First-principles data

Formula; Symmetry; Case; Theory; Remark; Result
Rb2ReI6 (111) surface; #225; film 19.4 angstroms in thickness; PBEsol; not the ground state; ionization energy 5.23 eV
MgZnSi2Sb2As2; C2; -; PBEsol+U; -; "hole mass (harmonic mean over directions) 0.152 m_e; shear modulus (Hill average) 27.85 GPa; Young's modulus (Hill average) 71.96 GPa; highest zone-centre vibration of the computed cell 361.0 cm⁻¹; energy of mixing from MgSiSbAs and ZnSiSbAs in the I212121 structure 11.65 meV/atom; Poisson's ratio (Hill average) 0.292"
TaNiGe; Pnma; (100) surface, 12.4 Å film; r2SCAN+rVV10; -; surface energy 3.14 J/m2
FeNb2S6; Cm; -; BEEF-vdW; -; volume 19.7 Å³/atom